| Compound | Space group | Functional | Remark | Alloy formation enthalpy from the Cmmm parent compounds Ca₃MgO₄ and Ca₃MgS₄ [meV/atom] |
|---|---|---|---|---|
| MgCa₃S₂O₂ | Cmmm | DFT (PBEsol) | doubtful: the cell and its end members may not have kept one structure | 298.0 |